With GGA-PBEsol, we obtain for the (001) surface plane of elemental iron (Fe) in Fm-3m, #225 (18.7 Å thick layer) (remark: doubtful) a surface energy per unit area of 3.84 J m-2. Experiment gives Fe (Im-3m) a mean surface energy of 2.17 J/m².